{"formula": "HfZrP2I2", "case": "sheet", "xc": "DFT (PBE)", "electron affinity [eV]": 4.34}